Relaxed structures from a DFT study of the reaction O-H* + NiCp2 → O-Ni(C5H5)* + CpH (first ligand exchange) on hydroxylated monoclinic HfO2(-111), with 2.3 terminal OH and 2.3 bridging OH per nm²

They can include metastable forms and reference structures, such as a clean host or a free molecule. Learned potentials proposed many of the starting structures, and made any amorphous part.

A slab (C5H16Hf36NiO78), relaxed in r2SCAN+rVV10 with the first 45 atoms held:
136
Lattice="11.8704 0 0 -4.9449 11.0328 0 0 0 30" pbc="T T F"
H 5.751 0.775 6.004
H 0.148 4.439 6
H 6.411 8.122 6.001
O 6.536 0.742 6.556
O 0.933 4.409 6.553
O 7.196 8.091 6.554
H 7.313 2.317 6.789
H 1.708 5.995 6.787
H -3.897 9.674 6.787
O 7.827 3.063 7.194
O 2.221 6.74 7.193
O -3.384 10.418 7.194
O 10.59 0.437 7.717
O 4.985 4.115 7.717
O -0.62 7.793 7.717
O 4.18 0.523 7.891
O -1.425 4.201 7.891
O 4.84 7.878 7.891
O 1.743 1.992 8.309
Hf 9.5 2.307 8.263
O 8.008 5.67 8.308
Hf 3.895 5.984 8.263
O 2.403 9.348 8.307
Hf -1.71 9.662 8.263
Hf 6.26 0.164 8.485
O 8.253 0.694 8.528
Hf 3.756 2.563 8.468
Hf 0.655 3.841 8.484
O 2.648 4.372 8.528
Hf -1.849 6.241 8.467
Hf 6.92 7.519 8.484
O -2.957 8.05 8.527
Hf 4.416 9.918 8.467
Hf 0.508 0.409 8.787
Hf 6.774 4.087 8.787
Hf 1.168 7.764 8.787
O 5.817 2.115 9.188
O 0.213 5.793 9.187
O 6.478 9.47 9.187
O -0.555 2.245 9.378
O 5.71 5.923 9.378
O 0.105 9.6 9.378
O 8.502 3.201 9.729
O 2.897 6.879 9.728
O -2.708 10.556 9.728
O 3.697 2.765 10.435
O -1.905 6.447 10.438
O 4.356 10.119 10.433
O 6.611 0.147 10.784
O 1.008 3.826 10.79
O 7.276 7.496 10.789
O 0.206 0.301 10.937
O 6.471 3.979 10.938
O 0.867 7.655 10.941
Hf 5.489 1.977 11.294
Hf -0.119 5.659 11.305
Hf 6.155 9.329 11.294
Hf -0.267 2.275 11.543
Hf 5.999 5.956 11.545
O 4.226 0.414 11.626
O -1.38 4.089 11.618
O 4.884 7.769 11.618
Hf 0.393 9.632 11.552
O 9.625 1.682 11.672
Hf 8.511 3.497 11.749
O 4.018 5.361 11.674
O -1.578 9.035 11.685
Hf 2.907 7.173 11.751
Hf -2.698 10.844 11.755
Hf 8.361 0.12 11.978
Hf 2.754 3.797 11.984
Hf -2.839 7.47 12.004
O 1.774 1.79 12.36
O 8.034 5.472 12.363
O 2.427 9.15 12.361
O 7.233 1.949 12.498
O 1.632 5.629 12.511
O -3.97 9.302 12.484
O 4.553 3.017 12.844
O 5.207 10.367 12.84
O -1.051 6.668 12.867
O -0.274 2.531 13.574
O 5.98 6.212 13.579
O 0.375 9.894 13.587
O 8.8 3.504 13.905
O 3.202 7.204 13.923
O -2.401 10.881 13.942
O 2.428 3.662 14.083
O -3.157 7.333 14.102
O 3.085 11.02 14.08
Hf 1.473 1.676 14.512
Hf 7.735 5.361 14.51
Hf 2.123 9.036 14.51
O 5.6 1.413 14.724
O 6.23 8.756 14.712
Hf 7.594 1.937 14.791
Hf 4.495 3.231 14.806
O 0 5.057 14.773
Hf 1.994 5.606 14.802
Hf -3.663 9.284 14.825
Hf 5.138 10.571 14.802
Hf -1.107 6.835 14.866
O 0.221 0.107 15
Hf -1.265 3.442 15.036
O 6.509 3.782 15.011
Hf 5.009 7.147 15.041
O 0.912 7.444 15.023
Hf -0.583 10.875 15.041
O 9.656 1.569 15.415
O 4.062 5.252 15.414
O -1.481 8.944 15.422
O 3.273 1.686 15.577
O -2.351 5.268 15.562
O 3.914 9.023 15.581
O 0.42 2.702 16.103
O 6.709 6.429 16.094
O 1.099 10.107 16.092
H 0.939 3.448 16.5
H 7.255 7.191 16.458
H 1.619 10.862 16.484
O 7.297 1.354 16.725
O 1.721 5.006 16.736
O -3.749 8.651 16.655
Ni -1.994 8.374 17.168
H 8.087 1.313 17.271
H 2.515 4.962 17.276
H -0.196 6.043 17.492
H 0.762 8.514 17.863
C -0.738 6.855 17.965
C -0.181 8.154 18.243
H 9.129 6.022 18.476
C -2.024 6.826 18.543
C -1.077 8.886 19.059
C -2.246 8.097 19.189
H -0.928 9.885 19.437
H -3.165 8.394 19.671

A slab (C5H16Hf36NiO78, net moment 2 μB), relaxed in r2SCAN+rVV10 with the first 45 atoms held:
136
Lattice="11.8704 0 0 -4.9449 11.0328 0 0 0 30" pbc="T T F"
H 5.751 0.775 6.004
H 0.148 4.439 6
H 6.411 8.122 6.001
O 6.536 0.742 6.556
O 0.933 4.409 6.553
O 7.196 8.091 6.554
H 7.313 2.317 6.789
H 1.708 5.995 6.787
H -3.897 9.674 6.787
O 7.827 3.063 7.194
O 2.221 6.74 7.193
O -3.384 10.418 7.194
O 10.59 0.437 7.717
O 4.985 4.115 7.717
O -0.62 7.793 7.717
O 4.18 0.523 7.891
O -1.425 4.201 7.891
O 4.84 7.878 7.891
O 1.743 1.992 8.309
Hf 9.5 2.307 8.263
O 8.008 5.67 8.308
Hf 3.895 5.984 8.263
O 2.403 9.348 8.307
Hf -1.71 9.662 8.263
Hf 6.26 0.164 8.485
O 8.253 0.694 8.528
Hf 3.756 2.563 8.468
Hf 0.655 3.841 8.484
O 2.648 4.372 8.528
Hf -1.849 6.241 8.467
Hf 6.92 7.519 8.484
O -2.957 8.05 8.527
Hf 4.416 9.918 8.467
Hf 0.508 0.409 8.787
Hf 6.774 4.087 8.787
Hf 1.168 7.764 8.787
O 5.817 2.116 9.188
O 0.213 5.793 9.187
O 6.478 9.47 9.187
O -0.556 2.245 9.378
O 5.71 5.923 9.378
O 0.104 9.6 9.378
O 8.502 3.201 9.728
O 2.897 6.879 9.728
O -2.708 10.556 9.728
O 3.707 2.782 10.429
O -1.91 6.452 10.433
O 4.374 10.14 10.441
O 6.623 0.14 10.801
O 1.006 3.837 10.775
O 7.288 7.527 10.796
O 0.2 0.293 10.947
O 6.471 3.976 10.94
O 0.864 7.661 10.948
Hf 5.499 1.97 11.289
Hf -0.111 5.655 11.282
Hf 6.155 9.335 11.295
Hf -0.274 2.286 11.534
Hf 6.005 5.965 11.536
O 4.222 0.412 11.558
O -1.393 4.088 11.598
O 4.879 7.773 11.556
Hf 0.377 9.637 11.599
O 9.626 1.667 11.719
O 4.04 5.364 11.706
O -1.599 9.034 11.694
Hf -2.689 10.867 11.736
Hf 8.502 3.495 11.768
Hf 2.91 7.182 11.763
Hf 8.355 0.104 11.999
Hf 2.763 3.81 11.966
Hf -2.853 7.461 12.007
O 1.765 1.825 12.318
O 8.026 5.466 12.356
O 2.426 9.147 12.378
O 7.22 1.946 12.525
O 1.635 5.635 12.492
O -3.971 9.32 12.572
O 4.555 2.975 12.838
O -1.076 6.642 12.831
O 5.197 10.263 12.888
O 6.033 6.371 13.543
O -0.274 2.585 13.555
O 0.376 9.936 13.621
O -2.337 10.951 13.837
O 3.232 7.193 13.94
O 8.753 3.516 13.952
O 2.455 3.692 14.063
O -3.216 7.325 14.114
O 3.091 11.028 14.094
Hf 1.478 1.723 14.458
Hf 2.105 9.046 14.523
Hf 7.729 5.423 14.559
O 0.032 5.035 14.739
Hf -3.507 9.388 14.745
O 0.243 0.159 14.835
O 5.567 1.374 14.847
Hf 7.569 1.901 14.822
Hf 4.47 3.159 14.801
Hf 2.007 5.62 14.803
Hf -1.093 6.831 14.784
Hf 5.173 10.595 14.832
Hf -1.267 3.465 15.03
O 0.919 7.428 14.993
O 6.48 3.776 15.124
Hf 5.096 7.216 15.065
O 6.41 8.839 15.123
O -1.489 8.79 15.159
Hf -0.71 10.797 15.198
O 9.684 1.567 15.417
O 4.142 5.249 15.438
O 3.224 1.731 15.581
O -2.325 5.309 15.581
O 3.943 9.043 15.55
O 0.419 2.698 16.097
O 6.601 6.27 16.059
O 1.052 10.025 16.144
O -2.592 10.394 16.449
H 0.937 3.445 16.489
H 1.59 10.756 16.541
O 7.403 1.236 16.745
O 1.746 5.04 16.728
H 1.921 0.116 16.863
Ni 5.605 4.771 16.881
H 8.241 1.167 17.209
H 2.55 5.018 17.252
H 5.719 2.097 17.961
H 3.364 3.371 18.201
C 5.569 3.117 18.277
C 4.336 3.805 18.391
H 7.667 3.797 18.645
C 6.612 4.02 18.637
C 4.611 5.139 18.819
C 6.014 5.257 18.987
H 3.884 5.915 19.006
H 6.542 6.158 19.259

A slab (C5H16Hf36NiO78), relaxed in r2SCAN+rVV10 with the first 45 atoms held:
136
Lattice="11.8704 0 0 -4.9449 11.0328 0 0 0 30" pbc="T T F"
H 5.751 0.775 6.004
H 0.148 4.439 6
H 6.411 8.122 6.001
O 6.536 0.742 6.556
O 0.933 4.409 6.553
O 7.196 8.091 6.554
H 7.313 2.317 6.789
H 1.708 5.995 6.787
H -3.897 9.674 6.787
O 7.827 3.063 7.194
O 2.221 6.74 7.193
O -3.384 10.418 7.194
O 10.59 0.437 7.717
O 4.985 4.115 7.717
O -0.62 7.793 7.717
O 4.18 0.523 7.891
O -1.425 4.201 7.891
O 4.84 7.878 7.891
O 1.743 1.992 8.309
Hf 9.5 2.307 8.263
O 8.008 5.67 8.308
Hf 3.895 5.984 8.263
O 2.403 9.348 8.307
Hf -1.71 9.662 8.263
Hf 6.26 0.164 8.485
O 8.253 0.694 8.528
Hf 3.756 2.563 8.468
Hf 0.655 3.841 8.484
O 2.648 4.372 8.528
Hf -1.849 6.241 8.467
Hf 6.92 7.519 8.484
O -2.957 8.05 8.527
Hf 4.416 9.918 8.467
Hf 0.508 0.409 8.787
Hf 6.774 4.087 8.787
Hf 1.168 7.764 8.787
O 5.817 2.115 9.188
O 0.213 5.793 9.187
O 6.478 9.47 9.187
O -0.555 2.245 9.378
O 5.71 5.923 9.378
O 0.105 9.6 9.378
O 8.502 3.201 9.729
O 2.897 6.879 9.728
O -2.708 10.556 9.728
O 3.697 2.765 10.435
O -1.905 6.447 10.438
O 4.357 10.118 10.433
O 6.611 0.147 10.784
O 1.008 3.826 10.79
O 7.276 7.497 10.79
O 0.206 0.3 10.938
O 6.471 3.979 10.937
O 0.867 7.655 10.941
Hf 5.489 1.977 11.294
Hf -0.12 5.659 11.305
Hf 6.155 9.329 11.294
Hf -0.267 2.276 11.543
Hf 5.999 5.956 11.545
O 4.226 0.414 11.625
O -1.38 4.089 11.618
O 4.885 7.769 11.617
Hf 0.393 9.632 11.552
O 9.625 1.681 11.672
Hf 8.511 3.496 11.749
O 4.018 5.361 11.674
O -1.578 9.035 11.685
Hf 2.907 7.173 11.751
Hf -2.698 10.845 11.755
Hf 8.361 0.12 11.978
Hf 2.754 3.798 11.983
Hf -2.838 7.47 12.004
O 1.774 1.79 12.359
O 8.034 5.471 12.362
O 2.427 9.15 12.362
O 7.233 1.949 12.498
O 1.632 5.63 12.512
O -3.97 9.302 12.486
O 4.553 3.017 12.844
O 5.207 10.366 12.84
O -1.052 6.668 12.867
O -0.274 2.53 13.575
O 5.98 6.212 13.579
O 0.375 9.895 13.587
O 8.8 3.503 13.904
O 3.202 7.204 13.923
O -2.4 10.883 13.942
O 2.428 3.662 14.083
O -3.157 7.331 14.101
O 3.085 11.021 14.08
Hf 1.473 1.677 14.512
Hf 7.735 5.361 14.51
Hf 2.122 9.036 14.51
O 5.601 1.414 14.722
O 6.232 8.756 14.716
Hf 7.595 1.937 14.79
Hf 4.495 3.232 14.805
O 0 5.056 14.773
Hf 1.994 5.607 14.801
Hf -3.662 9.284 14.821
Hf 5.138 10.571 14.803
Hf -1.109 6.833 14.868
O 0.222 0.106 15.002
Hf -1.265 3.442 15.037
O 6.509 3.782 15.01
Hf 5.01 7.147 15.042
O 0.912 7.444 15.024
Hf -0.583 10.878 15.041
O 9.656 1.568 15.417
O 4.062 5.252 15.415
O -1.479 8.944 15.415
O 3.274 1.688 15.577
O -2.352 5.264 15.562
O 3.914 9.023 15.58
O 0.42 2.702 16.103
O 6.711 6.429 16.093
O 1.101 10.109 16.091
H 0.939 3.449 16.5
H 7.261 7.193 16.452
H 1.621 10.865 16.483
O -3.74 8.637 16.649
O 7.297 1.354 16.725
O 1.72 5.007 16.737
Ni -1.983 8.373 17.147
H 8.086 1.313 17.271
H 2.514 4.961 17.275
H -0.194 6.05 17.511
H 0.763 8.527 17.837
C -0.736 6.87 17.969
C -0.182 8.176 18.223
H 9.122 6.059 18.477
C -2.026 6.859 18.534
C -1.071 8.923 19.035
C -2.244 8.147 19.159
H -0.916 9.925 19.403
H -3.167 8.454 19.626

A slab (C10H22Hf36NiO78, net moment 2 μB), relaxed in r2SCAN+rVV10 with the first 45 atoms held:
147
Lattice="11.8704 0 0 -4.9449 11.0328 0 0 0 30" pbc="T T F"
H 5.751 0.775 6.004
H 0.148 4.439 6
H 6.411 8.122 6.001
O 6.536 0.742 6.556
O 0.933 4.409 6.553
O 7.196 8.091 6.554
H 7.313 2.317 6.789
H 1.708 5.995 6.787
H -3.897 9.674 6.787
O 7.827 3.063 7.194
O 2.221 6.74 7.193
O -3.384 10.418 7.194
O 10.59 0.437 7.717
O 4.985 4.115 7.717
O -0.62 7.793 7.717
O 4.18 0.523 7.891
O -1.425 4.201 7.891
O 4.84 7.878 7.891
O 1.743 1.992 8.309
Hf 9.5 2.307 8.263
O 8.008 5.67 8.308
Hf 3.895 5.984 8.263
O 2.403 9.348 8.307
Hf -1.71 9.662 8.263
Hf 6.26 0.164 8.485
O 8.253 0.694 8.528
Hf 3.756 2.563 8.468
Hf 0.655 3.841 8.484
O 2.648 4.372 8.528
Hf -1.849 6.241 8.467
Hf 6.92 7.519 8.484
O -2.957 8.05 8.527
Hf 4.416 9.918 8.467
Hf 0.508 0.409 8.787
Hf 6.774 4.087 8.787
Hf 1.168 7.764 8.787
O 5.817 2.115 9.188
O 0.213 5.793 9.187
O 6.478 9.47 9.187
O -0.555 2.245 9.378
O 5.71 5.923 9.378
O 0.105 9.6 9.378
O 8.502 3.201 9.729
O 2.897 6.879 9.728
O -2.708 10.556 9.728
O 3.7 2.771 10.438
O -1.904 6.446 10.434
O 4.359 10.123 10.434
O 6.611 0.151 10.788
O 1.012 3.826 10.791
O 7.274 7.505 10.784
O 0.205 0.299 10.938
O 6.47 3.977 10.941
O 0.866 7.654 10.939
Hf 5.486 1.981 11.304
Hf -0.112 5.654 11.298
Hf 6.152 9.332 11.295
Hf -0.265 2.277 11.546
Hf 5.998 5.955 11.541
Hf 0.392 9.634 11.547
O 4.223 0.413 11.618
O -1.379 4.091 11.614
O 4.883 7.77 11.612
O 9.626 1.681 11.677
O 4.023 5.359 11.686
O -1.584 9.037 11.677
Hf 8.514 3.495 11.75
Hf 2.905 7.174 11.752
Hf -2.7 10.849 11.754
Hf 8.36 0.118 11.983
Hf 2.76 3.793 11.998
Hf -2.848 7.475 11.984
O 8.041 5.473 12.349
O 1.769 1.791 12.359
O 2.427 9.153 12.353
O 7.237 1.951 12.506
O 1.634 5.628 12.509
O -3.975 9.304 12.505
O -1.053 6.687 12.849
O 5.21 10.361 12.847
O 4.542 2.992 12.868
O -0.282 2.532 13.576
O 6.004 6.238 13.564
O 0.381 9.897 13.582
O 8.813 3.529 13.917
O 3.19 7.22 13.918
O -2.41 10.87 13.921
O 2.417 3.652 14.096
O -3.175 7.338 14.084
O 3.083 11.015 14.082
Hf 1.465 1.676 14.515
Hf 7.741 5.364 14.498
Hf 2.129 9.04 14.512
O -0.016 5.072 14.737
O 6.259 8.751 14.746
O 5.597 1.398 14.777
Hf 7.592 1.93 14.79
Hf 4.476 3.209 14.847
Hf 1.985 5.606 14.807
Hf -1.11 6.89 14.814
Hf -3.619 9.28 14.81
Hf 5.155 10.569 14.81
O 0.242 0.09 15.015
Hf -1.255 3.468 15.037
O 6.512 3.78 14.956
Hf 5.005 7.152 15.017
O 0.901 7.452 15.013
Hf -0.603 10.824 15.045
O 9.665 1.567 15.4
O 4.061 5.263 15.353
O -1.546 8.924 15.417
O 3.249 1.643 15.571
O -2.348 5.343 15.584
O 3.924 9.025 15.575
O 0.414 2.713 16.099
O 6.67 6.379 16.096
O 1.082 10.072 16.108
H 0.933 3.47 16.491
H 7.189 7.128 16.496
H 1.601 10.819 16.5
O 7.336 1.365 16.734
O 1.707 4.982 16.717
O 7.966 8.664 16.737
H 5.791 3.77 17
H 8.154 1.32 17.238
H 2.47 4.867 17.295
H -3.11 8.619 17.277
C 5.172 3.685 17.884
H 8.527 5.058 18.044
H 4.284 5.73 18.05
C 4.432 4.751 18.479
H 5.728 1.676 18.657
C 5.206 2.608 18.814
C 8.168 5.077 19.063
H 7.155 7.061 19.174
Ni 6.191 4.364 19.637
C 7.439 6.139 19.661
C 4.008 4.326 19.764
H 8.786 3.087 19.871
C 4.488 3.004 19.969
C 8.295 4.037 20.024
H 3.436 4.911 20.468
H 4.338 2.409 20.857
C 7.116 5.758 20.992
C 7.644 4.456 21.217
H 6.556 6.346 21.703
H 7.56 3.885 22.128

A slab (C10H22Hf36NiO78, net moment 2 μB), relaxed in r2SCAN+rVV10 with the first 45 atoms held:
147
Lattice="11.8704 0 0 -4.9449 11.0328 0 0 0 30" pbc="T T F"
H 5.751 0.775 6.004
H 0.148 4.439 6
H 6.411 8.122 6.001
O 6.536 0.742 6.556
O 0.933 4.409 6.553
O 7.196 8.091 6.554
H 7.313 2.317 6.789
H 1.708 5.995 6.787
H -3.897 9.674 6.787
O 7.827 3.063 7.194
O 2.221 6.74 7.193
O -3.384 10.418 7.194
O 10.59 0.437 7.717
O 4.985 4.115 7.717
O -0.62 7.793 7.717
O 4.18 0.523 7.891
O -1.425 4.201 7.891
O 4.84 7.878 7.891
O 1.743 1.992 8.309
Hf 9.5 2.307 8.263
O 8.008 5.67 8.308
Hf 3.895 5.984 8.263
O 2.403 9.348 8.307
Hf -1.71 9.662 8.263
Hf 6.26 0.164 8.485
O 8.253 0.694 8.528
Hf 3.756 2.563 8.468
Hf 0.655 3.841 8.484
O 2.648 4.372 8.528
Hf -1.849 6.241 8.467
Hf 6.92 7.519 8.484
O -2.957 8.05 8.527
Hf 4.416 9.918 8.467
Hf 0.508 0.409 8.787
Hf 6.774 4.087 8.787
Hf 1.168 7.764 8.787
O 5.817 2.115 9.188
O 0.213 5.793 9.187
O 6.478 9.47 9.187
O -0.555 2.245 9.378
O 5.71 5.923 9.378
O 0.105 9.6 9.378
O 8.502 3.201 9.729
O 2.897 6.879 9.728
O -2.708 10.556 9.728
O 3.699 2.767 10.435
O -1.906 6.445 10.435
O 4.359 10.12 10.435
O 6.613 0.149 10.787
O 1.008 3.825 10.788
O 7.274 7.502 10.788
O 0.206 0.3 10.938
O 6.471 3.976 10.939
O 0.865 7.655 10.939
Hf 5.491 1.977 11.297
Hf -0.114 5.655 11.297
Hf 6.152 9.332 11.297
Hf -0.268 2.277 11.547
Hf 5.999 5.953 11.547
Hf 0.392 9.633 11.547
O 4.224 0.414 11.617
O -1.38 4.091 11.618
O 4.887 7.768 11.621
O 9.625 1.682 11.675
O 4.021 5.359 11.675
O -1.583 9.036 11.68
Hf 8.511 3.494 11.753
Hf 2.907 7.171 11.751
Hf -2.698 10.85 11.752
Hf 8.361 0.12 11.985
Hf 2.756 3.797 11.986
Hf -2.849 7.473 11.989
O 1.77 1.794 12.356
O 8.036 5.469 12.358
O 2.432 9.149 12.353
O 7.235 1.951 12.507
O 1.632 5.629 12.501
O -3.971 9.306 12.502
O 4.551 3.006 12.849
O -1.057 6.681 12.849
O 5.213 10.367 12.845
O -0.283 2.532 13.579
O 5.986 6.203 13.579
O 0.386 9.9 13.578
O 8.802 3.52 13.925
O 3.201 7.202 13.921
O -2.408 10.882 13.926
O 2.423 3.661 14.083
O -3.185 7.329 14.088
O 3.088 11.014 14.083
Hf 1.47 1.683 14.51
Hf 7.736 5.354 14.514
Hf 2.138 9.037 14.502
O -0.011 5.066 14.739
O 6.254 8.743 14.722
O 5.596 1.39 14.753
Hf 7.589 1.924 14.81
Hf 4.494 3.213 14.813
Hf 1.986 5.603 14.809
Hf -1.114 6.882 14.814
Hf -3.618 9.279 14.805
Hf 5.158 10.565 14.809
O 0.243 0.095 15.006
Hf -1.258 3.465 15.043
O 6.509 3.769 15.014
Hf 5.008 7.144 15.035
O 0.904 7.453 14.992
Hf -0.6 10.818 15.045
O 9.66 1.565 15.413
O 4.059 5.246 15.405
O -1.545 8.916 15.381
O 3.263 1.668 15.566
O -2.345 5.335 15.578
O 3.927 9.019 15.575
O 0.42 2.71 16.1
O 6.687 6.396 16.102
O 1.095 10.063 16.09
H 0.932 3.457 16.509
H 7.196 7.149 16.502
H 1.607 10.81 16.5
O 7.301 1.327 16.742
O 1.693 5.016 16.728
O 7.941 8.727 16.731
H 0.202 8.135 17.216
H 8.096 1.29 17.281
H 2.455 4.991 17.312
H -3.181 8.761 17.339
H 2.32 0.081 17.434
H -2.192 7.018 17.901
H 4.806 0.835 18.23
C -0.146 7.895 18.207
C 2.725 0.022 18.433
C -1.409 7.345 18.571
C 4.013 0.447 18.855
C 0.585 8.133 19.4
Ni -1.196 9.345 19.388
H 1.571 8.57 19.455
H -3.947 10.22 19.571
C -2.939 10.605 19.574
C -1.453 7.251 19.989
C 4.09 0.264 20.261
C -0.223 7.739 20.5
H -2.289 6.895 20.573
C -2.095 10.764 20.707
H 4.949 0.475 20.879
H 0.037 7.83 21.544
H -2.346 10.508 21.725

A slab (C10H22Hf36NiO78, net moment 2 μB), relaxed in r2SCAN+rVV10 with the first 45 atoms held:
147
Lattice="11.8704 0 0 -4.9449 11.0328 0 0 0 30" pbc="T T F"
H 5.751 0.775 6.004
H 0.148 4.439 6
H 6.411 8.122 6.001
O 6.536 0.742 6.556
O 0.933 4.409 6.553
O 7.196 8.091 6.554
H 7.313 2.317 6.789
H 1.708 5.995 6.787
H -3.897 9.674 6.787
O 7.827 3.063 7.194
O 2.221 6.74 7.193
O -3.384 10.418 7.194
O 10.59 0.437 7.717
O 4.985 4.115 7.717
O -0.62 7.793 7.717
O 4.18 0.523 7.891
O -1.425 4.201 7.891
O 4.84 7.878 7.891
O 1.743 1.992 8.309
Hf 9.5 2.307 8.263
O 8.008 5.67 8.308
Hf 3.895 5.984 8.263
O 2.403 9.348 8.307
Hf -1.71 9.662 8.263
Hf 6.26 0.164 8.485
O 8.253 0.694 8.528
Hf 3.756 2.563 8.468
Hf 0.655 3.841 8.484
O 2.648 4.372 8.528
Hf -1.849 6.241 8.467
Hf 6.92 7.519 8.484
O -2.957 8.05 8.527
Hf 4.416 9.918 8.467
Hf 0.508 0.409 8.787
Hf 6.774 4.087 8.787
Hf 1.168 7.764 8.787
O 5.817 2.115 9.188
O 0.213 5.793 9.187
O 6.478 9.47 9.187
O -0.555 2.245 9.378
O 5.71 5.923 9.378
O 0.105 9.6 9.378
O 8.502 3.201 9.729
O 2.897 6.879 9.728
O -2.708 10.556 9.728
O 3.699 2.764 10.435
O -1.907 6.444 10.436
O 4.359 10.121 10.435
O 6.613 0.148 10.786
O 1.007 3.826 10.787
O 7.273 7.501 10.788
O 0.204 0.299 10.938
O 6.471 3.977 10.939
O 0.866 7.654 10.938
Hf 5.491 1.977 11.297
Hf -0.116 5.656 11.297
Hf 6.152 9.332 11.298
Hf -0.268 2.276 11.546
Hf 0.393 9.631 11.543
O 4.225 0.413 11.624
O -1.38 4.092 11.621
Hf 5.998 5.954 11.551
O 4.886 7.768 11.621
O 9.625 1.683 11.677
O 4.019 5.358 11.677
O -1.584 9.036 11.677
Hf 8.511 3.497 11.753
Hf 2.908 7.172 11.751
Hf -2.701 10.848 11.753
Hf 8.362 0.119 11.986
Hf 2.755 3.794 11.984
Hf -2.851 7.475 11.991
O 1.768 1.792 12.355
O 8.035 5.472 12.361
O 2.433 9.148 12.355
O 7.237 1.951 12.505
O 1.631 5.629 12.505
O -3.973 9.305 12.502
O 4.552 3.008 12.847
O 5.211 10.367 12.846
O -1.053 6.687 12.85
O -0.281 2.532 13.578
O 5.982 6.206 13.583
O 0.386 9.887 13.573
O 8.802 3.525 13.925
O 3.196 7.202 13.924
O -2.414 10.88 13.925
O 2.423 3.654 14.079
O -3.182 7.333 14.089
O 3.084 11.013 14.083
Hf 1.467 1.678 14.514
Hf 7.734 5.359 14.519
Hf 2.132 9.035 14.51
O 5.596 1.391 14.737
O -0.011 5.068 14.741
O 6.25 8.742 14.728
Hf 7.591 1.926 14.804
Hf 4.493 3.212 14.81
Hf 1.984 5.598 14.794
Hf -1.112 6.889 14.815
Hf -3.622 9.276 14.823
Hf 5.154 10.563 14.81
O 0.24 0.091 15.009
Hf -1.259 3.465 15.039
O 6.507 3.769 15.011
Hf 5.005 7.144 15.047
O 0.906 7.447 15.021
Hf -0.6 10.826 15.022
O 9.661 1.567 15.407
O 4.055 5.241 15.402
O -1.542 8.923 15.389
O 3.264 1.664 15.571
O -2.341 5.34 15.581
O 3.92 9.021 15.574
O 0.416 2.709 16.099
O 6.683 6.391 16.101
O 1.072 10.07 16.096
H 0.939 3.459 16.496
H 7.192 7.143 16.51
H 1.588 10.824 16.49
O 7.308 1.32 16.731
O 1.71 4.977 16.718
O 7.945 8.69 16.731
H 2.515 4.951 17.243
H 8.106 1.284 17.265
H -3.212 8.652 17.378
H 2.04 7.502 17.498
H -1.104 9.333 17.78
H -1.436 6.666 17.972
C 2.159 7.663 18.558
C -1.269 8.788 18.696
H 2.337 9.88 18.7
C -1.417 7.374 18.79
C 2.295 8.923 19.198
H 1.936 5.605 19.404
C 2.087 6.661 19.567
Ni 0.419 7.996 19.769
C -1.269 9.317 20.015
C -1.501 7.033 20.166
H -1.156 10.357 20.28
H -1.599 6.036 20.566
C 2.304 8.704 20.602
C 2.177 7.307 20.83
C -1.409 8.233 20.921
H 2.373 9.467 21.362
H 2.137 6.823 21.794
H -1.43 8.306 21.998
